Simulation summary

indium zinc oxide (amorphous, 1 In per 1 Zn), O atom (bonded to 3 In and 1 Zn; 3.56 Å from the defect) at interstitial H (charge +1; as a hydroxyl; nearest metals In at 2.6 Å, In at 2.7 Å, In at 2.8 Å, Zn at 3.0 Å and In at 3.1 Å) by LAK on r²SCAN geometries (remark: such values missed their lab check; a learned potential made the glass) → quadrupole coupling C_Q of ¹⁷O -1.95 MHz
amorphous In-Ga-Zn-O (In:Ga:Zn = 4:1:1), O atom (bonded to 2 In and 1 Ga; 1.74 Å from the defect) at interstitial H (charge +1; as a hydroxyl; nearest metals Ga at 2.7 Å, Ga at 2.7 Å, In at 2.8 Å, In at 2.8 Å and In at 3.0 Å) by LAK on r²SCAN geometries (remark: such values missed their lab check; a learned potential made the glass) → quadrupole coupling C_Q of ¹⁷O 3.58 MHz
gallium zinc oxide (amorphous, 2 Ga per 1 Zn), O atom (bonded to 2 Ga and 1 Zn; 3.56 Å from the defect) at interstitial H (charge -1; as H on metal; nearest metals Ga at 1.6 Å, Ga at 2.7 Å, Zn at 2.8 Å, Zn at 3.0 Å and Ga at 3.0 Å) by LAK on r²SCAN geometries (remark: such values missed their lab check; a learned potential made the glass; usually not the lowest form at this charge; includes a lasting rearrangement of the glass) → quadrupole coupling C_Q of ¹⁷O 4.18 MHz
indium gallium oxide (amorphous, 1 In per 2 Ga), O atom (bonded to 3 Ga; 2.84 Å from the defect) at an O vacancy holding two H (charge 0; as two H on metals; the missing O was bonded to 3 Ga; nearest metals Ga at 1.9 Å, Ga at 2.3 Å, Ga at 2.4 Å, Ga at 2.9 Å and Ga at 3.0 Å) by HSE06 on r²SCAN geometries (remark: such values missed their lab check; a learned potential made the glass) → quadrupole coupling C_Q of ¹⁷O 6.53 MHz
indium zinc oxide (amorphous, 1 In per 2 Zn), O atom (bonded to 2 In and 2 Zn; 3.68 Å from the defect) at interstitial H (charge +1; as a hydroxyl; nearest metals Zn at 2.3 Å, Zn at 2.4 Å, In at 2.5 Å, Zn at 2.5 Å and Zn at 2.6 Å) by LAK on r²SCAN geometries (remark: such values missed their lab check; a learned potential made the glass) → quadrupole coupling C_Q of ¹⁷O 2.76 MHz
indium gallium oxide (amorphous, 2 In per 1 Ga), O atom (bonded to 2 In and 1 Ga; 2.45 Å from the defect) at an O vacancy holding two H (charge +2; as one H on metal and a hydroxyl; the missing O was bonded to 4 In; nearest metals In at 2.1 Å, In at 2.2 Å, In at 2.5 Å, In at 2.6 Å and Ga at 3.6 Å) by HSE06 on r²SCAN geometries (remark: such values missed their lab check; a learned potential made the glass) → quadrupole coupling C_Q of ¹⁷O 4.40 MHz
amorphous In2O3, O atom (bonded to 4 In at 2.12 to 2.20 Å), defect-free, quenched sample 5 by HSE06 on r²SCAN geometries (remark: such values missed their lab check; a learned potential made the glass) → quadrupole coupling C_Q of ¹⁷O -2.41 MHz
amorphous In-Ga-Zn-O (In:Ga:Zn = 3:1:2), O atom (bonded to 1 In, 1 Ga and 1 Zn; 2.84 Å from the defect) at an O vacancy holding two H (charge +2; as one H on metal and a hydroxyl; the missing O was bonded to 4 In; nearest metals In at 2.1 Å, In at 2.3 Å, In at 2.3 Å, In at 2.6 Å and Ga at 3.5 Å) by HSE06 on r²SCAN geometries (remark: such values missed their lab check; a learned potential made the glass) → quadrupole coupling C_Q of ¹⁷O 4.69 MHz
indium zinc oxide (amorphous, 5 In per 1 Zn), O atom (bonded to 4 In; 2.63 Å from the defect) at an O vacancy holding two H (charge +2; as one H on metal and a hydroxyl; the missing O was bonded to 3 In; nearest metals In at 1.9 Å, In at 2.2 Å, In at 2.7 Å, In at 3.1 Å and In at 3.3 Å) by r²SCAN (remark: such values missed their lab check; a learned potential made the glass) → quadrupole coupling C_Q of ¹⁷O 1.70 MHz, field-gradient asymmetry η 0.59
indium zinc oxide (amorphous, 2 In per 1 Zn), O atom (bonded to 4 In and 1 Zn; to 3 In and 1 Zn without the defect; 2.90 Å from the defect) at an O vacancy with one H 3.8 Å away (charge -1; as H on metal; the missing O was bonded to 3 In and 1 Zn; the metals nearest to the vacant site are Zn at 1.8 Å, In at 1.8 Å, In at 2.2 Å, Zn at 2.9 Å and In at 3.2 Å) by r²SCAN (remark: such values missed their lab check; a learned potential made the glass; it may ionize in a larger cell; metals trap two of the electrons, and in HSE06 such forms are almost never as stable as charge +1) → quadrupole coupling C_Q of ¹⁷O -1.93 MHz, field-gradient asymmetry η 0.64
amorphous In-Ga-Zn-O (In:Ga:Zn = 1:2:1), O atom (bonded to 2 Ga and 1 Zn; 3.31 Å from the defect) at an O vacancy (charge 0; the missing O was bonded to 1 In and 2 Ga; nearest metals Ga at 1.4 Å, Ga at 1.5 Å, In at 3.3 Å, In at 3.4 Å and Ga at 3.5 Å) by HSE06 on r²SCAN geometries (remark: such values missed their lab check; a learned potential made the glass; includes a lasting rearrangement of the glass) → quadrupole coupling C_Q of ¹⁷O 4.29 MHz
indium gallium oxide (amorphous, 1 In per 5 Ga), O atom (bonded to 3 Ga; 3.85 Å from the defect) at interstitial H (charge +1; as a hydroxyl; nearest metals Ga at 2.5 Å, In at 2.6 Å, Ga at 2.6 Å, Ga at 2.7 Å and In at 2.8 Å) by r²SCAN (remark: such values missed their lab check; a learned potential made the glass) → quadrupole coupling C_Q of ¹⁷O 5.90 MHz, field-gradient asymmetry η 0.15